Simulation summary

When monoclinic CsTiO(NO3)3 (P21) is calculated with r²SCAN+rVV10, the density is 2.83 g/cm³, the energy above competing phases is 9 meV/atom and the cohesive energy is 4.40 eV/atom.
We ran optB86b-vdW on monoclinic tantalum triselenide (P21/m) and found that its density is 8.12 g/cm³, its energy above competing phases is 37 meV/atom and its states at Fermi level is 0.26 per eV per atom.